Q: What does r²SCAN give for the (0001) surface of In2TiWB4O6N4 (space group P312)?
A: The surface energy is 0.0 J/m².

Q: What does r2SCAN+rVV10 give for orthorhombic ZnBe2S3 (space group Cmc2_1, #36)?
A: The energy of formation is -1.1 eV per atom.

Q: What does r²SCAN give for the (100) facet of monoclinic Cs15LiPd8I16Cl32 (space group C2, #5)?
A: The surface energy is 0.1 J/m².

Q: What does r2SCAN+rVV10 give for Ge2As2S5 (space group P-3m1)?
A: The theoretical band gap is 0.7 eV.

Q: What does r²SCAN give for orthorhombic SrAl2C2 (space group Pnma, #62)?
A: The energy of the cheapest swap of two unlike atoms is 4.14 eV.

Q: What does HSE06 give for monoclinic LaMgB5O10 (space group P2_1/c, #14)?
A: The theoretical least direct gap is 7.81 eV.

Q: What does r²SCAN give for tetragonal Sc3HfZrCN4 (space group I4mm, #107)?
A: The net moment is 0.0 μB per atom.

Q: What does r²SCAN give for orthorhombic CsCa3O (space group Amm2, #38)?
A: The density is 1.99 g/cm³, the energy above competing phases is 81 meV/atom, the cohesive energy is 3.16 eV/atom and the states at Fermi level is 0.68 per eV per atom.

Q: What does r²SCAN give for Tl3YF6 (space group P21/c)?
A: The density is 6.64 g/cm³ and the cohesive energy is 4.45 eV/atom.

Q: What does PBEsol give for rhombohedral Sc4Ta3C7 (space group R-3m, #166)?
A: The volume is 12 Å³ per atom.

Task: estimate the r2SCAN+rVV10 result for the (130) facet of orthorhombic K2PdSb2 (space group Cmcm, #63).
Answer: surface energy 0.4 J/m²

Task: estimate the r²SCAN result for the (100) surface of ZnCN2 (space group I-4m2).
Answer: ionization potential 5.9 eV